First-principles data

gaseous SnEt⁻, triplet, anion of: ethyltin by ωB97X-D3(BJ) => net atomic charge of tin in the Hirshfeld scheme -0.60 e, Hirshfeld charge of the ethyl ligand -0.40 e, Hirshfeld ρ_s(Sn) 1.82, Hirshfeld spin pop. on Et 0.18
gaseous SnCl2(NH2)⁺, singlet, cation of: amidodichlorotin by ωB97X-D3(BJ) => net atomic charge of tin in the Hirshfeld scheme 0.90 e, Hirshfeld partial charge on each chlorine atom 0.01 e, Hirshfeld charge of the amido ligand 0.07 e
gaseous Sn(acac)2⁻, doublet, anion of: bis(acetylacetonato)tin by ωB97X-D3(BJ) => net atomic charge of tin in the Hirshfeld scheme 0.38 e, least positive Hirshfeld charge on one acetylacetonato ligand -0.89 e, most positive Hirshfeld charge on one acetylacetonato ligand -0.49 e, Hirshfeld ρ_s(Sn) 0.03, lowest Hirshfeld spin population on one acetylacetonato ligand 0.02, highest Hirshfeld spin population on one acetylacetonato ligand 0.96
gaseous SnMeF⁻, doublet, anion of: fluoro(methyl)tin by ωB97X-D3(BJ) => net atomic charge of tin in the Hirshfeld scheme -0.25 e, charge on the methyl ligand from Hirshfeld population analysis -0.33 e, net atomic charge of fluorine in the Hirshfeld scheme -0.42 e, Hirshfeld ρ_s(Sn) 0.89, Hirshfeld spin population of the methyl group 0.07, Hirshfeld ρ_s(F) 0.04
gaseous SnH(OMe)2, name: hydridodimethoxotin by ωB97X-D3(BJ) => net atomic charge of tin in the Hirshfeld scheme 0.54 e, Hirshfeld charge of the monatomic H ligand on the Sn center -0.06 e, Hirshfeld q(OMe) per ligand -0.24 e, Hirshfeld ρ_s(Sn) 0.62, unpaired spin population on the terminal H of the central Sn from Hirshfeld analysis 0.13, net Hirshfeld spin per methoxy fragment 0.12
gaseous Sn(GeH3)Cl3, name: trichloro(germyl)tin by ωB97X-D3(BJ) => net atomic charge of tin in the Hirshfeld scheme 0.44 e, Hirshfeld charge on the germyl ligand 0.13 e, Hirshfeld partial charge on each chlorine atom -0.19 e
gaseous SnH2(OH2)⁻, doublet, in loosely held pieces, anion of: aquadihydridotin by ωB97X-D3(BJ) => net atomic charge of tin in the Hirshfeld scheme -0.49 e, Hirshfeld ρ_s(Sn) 0.94
gaseous SnHBr3, name: tribromohydridotin by ωB97X-D3(BJ) => net atomic charge of tin in the Hirshfeld scheme 0.45 e, net atomic charge of hydrogen in the Hirshfeld scheme -0.04 e, Hirshfeld partial charge on each bromine atom -0.14 e
gaseous SnMeI2, name: diiodo(methyl)tin by ωB97X-D3(BJ) => net atomic charge of tin in the Hirshfeld scheme 0.34 e, charge on the methyl ligand from Hirshfeld population analysis -0.06 e, Hirshfeld partial charge on each iodine atom -0.14 e, Hirshfeld ρ_s(Sn) 0.57, Hirshfeld spin population of the methyl group 0.15, Hirshfeld atomic spin population of each I 0.14
gaseous Sn(CH2Ph)Cl3, name: (benzyl)trichlorotin by ωB97X-D3(BJ) => net atomic charge of tin in the Hirshfeld scheme 0.54 e, Hirshfeld charge on the benzyl ligand 0.01 e, Hirshfeld partial charge on each chlorine atom -0.19 e
gaseous SnH3(OiPr)⁺, doublet, cation of: trihydrido(isopropoxo)tin by ωB97X-D3(BJ) => net atomic charge of tin in the Hirshfeld scheme 0.65 e, Hirshfeld charge of each terminal hydrogen attached directly to the central tin -0.03 e, Hirshfeld charge q(OiPr) 0.44 e, Hirshfeld ρ_s(Sn) 0.01, Hirshfeld spin population per terminal H on the central Sn 0.01, Hirshfeld spin population on the isopropoxide ligand 0.97
gaseous SnCl(OH)2, name: chlorodihydroxotin by ωB97X-D3(BJ) => net atomic charge of tin in the Hirshfeld scheme 0.60 e, net atomic charge of chlorine in the Hirshfeld scheme -0.22 e, charge on each hydroxyl ligand (Hirshfeld) -0.19 e, Hirshfeld ρ_s(Sn) 0.58, Hirshfeld ρ_s(Cl) 0.14, Hirshfeld spin per OH ligand 0.14
gaseous SnMe3(NHMe)⁺, doublet, cation of: trimethyl(methylamido)tin by ωB97X-D3(BJ) => net atomic charge of tin in the Hirshfeld scheme 0.65 e, Hirshfeld partial charge on each Me ligand -0.02 e, Hirshfeld charge on the methylamido ligand 0.40 e, Hirshfeld ρ_s(Sn) 0.02, Hirshfeld spin population on each methyl ligand 0, Hirshfeld spin population on the methylamido ligand 0.95
gaseous SnH2(OMe)2, name: dihydridodimethoxotin by ωB97X-D3(BJ) => net atomic charge of tin in the Hirshfeld scheme 0.62 e, Hirshfeld charge of each terminal hydrogen attached directly to the central tin -0.07 e, Hirshfeld q(OMe) per ligand -0.24 e
gaseous SnCl3(O2CH), name: trichloro(formato)tin by ωB97X-D3(BJ) => net atomic charge of tin in the Hirshfeld scheme 0.62 e, least positive chlorine partial atomic charge (Hirshfeld) -0.17 e, highest q_Hirshfeld among the Cl atoms -0.15 e, Hirshfeld charge on the formato ligand -0.16 e
gaseous SnMe3(NSi2H6)⁻, doublet, anion of: (disilylamido)trimethyltin by ωB97X-D3(BJ) (remark: the ion is at best metastable) => net atomic charge of tin in the Hirshfeld scheme 0.35 e, lowest Hirshfeld charge on a single methyl ligand -0.27 e, highest Hirshfeld charge on any one methyl ligand -0.22 e, Hirshfeld charge on the disilylamido ligand -0.65 e, Hirshfeld ρ_s(Sn) 0.51, lowest spin population on any one methyl ligand from Hirshfeld analysis 0.03
gaseous SnBr⁻, triplet, anion of: tin monobromide by ωB97X-D3(BJ) => net atomic charge of tin in the Hirshfeld scheme -0.54 e, net atomic charge of bromine in the Hirshfeld scheme -0.47 e, Hirshfeld ρ_s(Sn) 1.88, Hirshfeld ρ_s(Br) 0.12
gaseous SnMe3(NH2), name: amidotrimethyltin by ωB97X-D3(BJ) => net atomic charge of tin in the Hirshfeld scheme 0.56 e, lowest Hirshfeld charge on a single methyl ligand -0.13 e, highest Hirshfeld charge on any one methyl ligand -0.11 e, Hirshfeld charge of the amido ligand -0.21 e
gaseous SnF4(PMe3), name: tetrafluoro(trimethylphosphine)tin by ωB97X-D3(BJ) => net atomic charge of tin in the Hirshfeld scheme 0.70 e, least positive fluorine partial atomic charge (Hirshfeld) -0.31 e, highest q_Hirshfeld among the F atoms -0.29 e, Hirshfeld charge on the trimethylphosphine ligand 0.51 e
gaseous SnClBr, name: bromochlorotin by ωB97X-D3(BJ) => net atomic charge of tin in the Hirshfeld scheme 0.46 e, net atomic charge of chlorine in the Hirshfeld scheme -0.24 e, net atomic charge of bromine in the Hirshfeld scheme -0.21 e
gaseous Sn(OtBu), name: (tert-butoxo)tin by ωB97X-D3(BJ) => net atomic charge of tin in the Hirshfeld scheme 0.24 e, OtBu Hirshfeld charge -0.24 e, Hirshfeld ρ_s(Sn) 0.90, Hirshfeld spin population on the tert-butoxide ligand 0.10
gaseous SnH2(C2H4)⁺, doublet, cation of: (ethylene)dihydridotin by ωB97X-D3(BJ) => net atomic charge of tin in the Hirshfeld scheme 0.64 e, Hirshfeld charge of each terminal hydrogen attached directly to the central tin -0.01 e, Hirshfeld group charge of the ethene (C2H4) moiety 0.39 e, Hirshfeld ρ_s(Sn) 0.70, Hirshfeld spin population per terminal H on the central Sn 0.08, Hirshfeld spin population on the ethylene ligand 0.14
gaseous SnMe2(SiH3), name: dimethyl(silyl)tin by ωB97X-D3(BJ) => net atomic charge of tin in the Hirshfeld scheme 0.28 e, Hirshfeld partial charge on each Me ligand -0.11 e, Hirshfeld charge of the silyl group -0.06 e, Hirshfeld ρ_s(Sn) 0.72, Hirshfeld spin population on each methyl ligand 0.07, Hirshfeld spin population on the SiH₃ ligand 0.13
gaseous SnEtCl3⁺, doublet, cation of: trichloro(ethyl)tin by ωB97X-D3(BJ) => net atomic charge of tin in the Hirshfeld scheme 0.68 e, Hirshfeld charge of the ethyl ligand 0.40 e, Hirshfeld partial charge on each chlorine atom -0.03 e, Hirshfeld ρ_s(Sn) 0.16, Hirshfeld spin pop. on Et 0.65, Hirshfeld atomic spin population of each Cl 0.06